Computed values

With HSE06-D3(BJ)//r²SCAN+rVV10, we obtain for acetylacetone (enol) adsorbed on amorphous MoO3, OH coverage 4.1 nm⁻² (native MoOx model) (cell footprint 1.46 nm²) (remark: not checked against measurements; a structure isn't fully relaxed; one patch of a glass that a learned potential made) an adsorption energy of the intact molecule, negative when bound of -0.68 eV.

Calculations on H2O adsorbed on a full inhibitor layer of butanethiol (bound by BuSH + OH* → C4H9S* + H2O; 3.0 per nm²) on hydroxylated m-ZrO2(-111) slab carrying 4.5 bridging OH per nm² (cell footprint 1.33 nm²) with HSE06-D3(BJ)//r²SCAN+rVV10 (remark: r2SCAN+rVV10 missed its lab check on layers' densities and losses) yield an adsorption energy of the intact molecule, negative when bound of -0.87 eV.

Calculations on bis(dimethylamino)dimethylsilane adsorbed on bare TiN(100) (1.16 nm² cell) with rev-vdW-DF2//r²SCAN+rVV10 (remark: not checked against measurements) yield an adsorption energy of the intact molecule, negative when bound of -1.17 eV.

Calculations on bis(diethylamino)silane adsorbed on NH2/NH-terminated amorphous Si3N4 (4.3 NH2/nm², 4.3 NH/nm²) (cell footprint 2.33 nm²) with HSE06-D3(BJ)//r²SCAN+rVV10 (remark: not checked against measurements; one patch of a glass that a learned potential made; the slab has a lower form) yield an adsorption energy of the intact molecule, negative when bound of -1.01 eV.

Calculations on MoCl5 adsorbed on a-SiO2 with a surface OH coverage of 4.1 per nm² (cell footprint 1.45 nm²) with r²SCAN+rVV10 (remark: not checked against measurements; one patch of a glass that a learned potential made; the slab has a lower form) yield an adsorption energy of the intact molecule, negative when bound of -1.08 eV.

Calculations on MoCl5 adsorbed on a full inhibitor layer of C6H6 (bound by C6H6 → C6H5* + ½ H2; 2.7 per nm²) on clean (110) surface of tungsten (cell footprint 1.48 nm²) with r²SCAN+rVV10 (remark: not checked against measurements; it binds more strongly between the inhibitors; the adsorbed precursor is ionized, so this holds only at about one per cell) yield an adsorption energy of the intact molecule, negative when bound of -1.83 eV.

With HSE06-D3(BJ)//r²SCAN+rVV10, we obtain for MoO2Cl2 adsorbed on a full inhibitor layer of bis(dimethylamino)dimethylsilane (bound by SiMe2(NMe2)2 + 2 H* → SiC4H13N* + C2H7N; 2.0 per nm²) on amorphous WO3 with an OH density of 4.1 nm⁻², as a model of native W oxide (cell footprint 1.46 nm²) (remark: not checked against measurements; one patch of a glass that a learned potential made; other bonds change too) an adsorption energy of the intact molecule, negative when bound of -0.91 eV.

With r²SCAN+rVV10, we obtain for 1,2-ethanedithiol adsorbed on amorphous HfO2 with 6.7 OH per nm² (1.19 nm² cell) (remark: not checked against measurements; one patch of a glass that a learned potential made) an adsorption energy of the intact molecule, negative when bound of -1.20 eV.

Calculations on MoOF4 adsorbed on AlN(0001) with θ(NH2) = 0.75 and θ(NH3) = 0.25 per top-layer Al atom (cell footprint 1.00 nm²) with r²SCAN+rVV10 (remark: not checked against measurements; includes a surface proton's move; the polar slab has an unscreened field) yield an adsorption energy of the intact molecule, negative when bound of -1.13 eV.

With r²SCAN+rVV10, we obtain for H2O adsorbed on a full inhibitor layer of 3-hexyne (bound by hexyne + H* → C6H11*; 2.7 per nm²) on amorphous TiO2 with 4.1 OH per nm² (1.46 nm² cell) (remark: this method missed its lab check on layers' densities and losses; one patch of a glass that a learned potential made) an adsorption energy of the intact molecule, negative when bound of -0.88 eV.

With optB88-vdW//r²SCAN+rVV10, we obtain for MoCl5 adsorbed on a full inhibitor layer of benzotriazole (bound by benzotriazole + OH* → C6H4N3* + H2O; 3.6 per nm²) on a-Al2O3 with a surface OH coverage of 7.2 per nm² (cell footprint 1.11 nm²) (remark: not checked against measurements; includes a rearrangement of the surface; one patch of a glass that a learned potential made; the slab has a lower form) an adsorption energy of the intact molecule, negative when bound of -0.74 eV.

Calculations on HfCl4 adsorbed on a-Ta2O5 with a surface OH coverage of 4.7 per nm² (cell footprint 1.27 nm²) with optB88-vdW//r²SCAN+rVV10 (remark: not checked against measurements; one patch of a glass that a learned potential made; the slab has a lower form) yield an adsorption energy of the intact molecule, negative when bound of -2.10 eV.

Calculations on MoOF4 adsorbed on a full inhibitor layer of butanethiol (bound by BuSH → C4H9S* + ½ H2; 5.9 per nm²) on clean (110) surface of molybdenum (cell footprint 1.54 nm²) with optB88-vdW//r²SCAN+rVV10 (remark: not checked against measurements; it binds more strongly between the inhibitors; the adsorbed precursor is ionized, so this holds only at about one per cell) yield an adsorption energy of the intact molecule, negative when bound of -1.19 eV.

Calculations on benzaldehyde adsorbed on clean (111) surface of copper (cell footprint 0.88 nm²) with RPBE//r²SCAN+rVV10 (remark: not checked against measurements) yield an adsorption energy of the intact molecule, negative when bound of 1.53 eV.

With rev-vdW-DF2//r²SCAN+rVV10, we obtain for MoO2Cl2 adsorbed on a full inhibitor layer of acetylacetone (enol) (bound by Hacac → C5H7O2* + ½ H2; 2.4 per nm²), less one molecule per cell, on clean (111) surface of platinum (cell footprint 1.67 nm²) (remark: not checked against measurements) an adsorption energy of the intact molecule, negative when bound of -1.50 eV.

With r²SCAN+rVV10, we obtain for bis(acetylacetonato)dicarbonylruthenium adsorbed on a full inhibitor layer of aniline (bound by aniline → C6H6N* + ½ H2; 1.9 per nm²), less one molecule per cell, on bare Ru(0001) (1.57 nm² cell) (remark: not checked against measurements) an adsorption energy of the intact molecule, negative when bound of -3.15 eV.